First-principles data

Crystal	Space group	Theory	Result	measured
rock-salt CaO	Fm-3m, cubic	r2SCAN+rVV10	formation energy -3.3 eV/atom	formation enthalpy -635.5 kJ/mol (cubic, 293 K)
K2AgMgF6	P4/mmm, tetragonal	r²SCAN	calculated minimum direct band gap 0.39 eV	-
TlLu2SCl5	P-1	GGA-PBE	calculated minimum direct band gap 3.94 eV	-
LaCu2BS4	I-42m, tetragonal	HSE	calculated minimum direct band gap 1.35 eV	-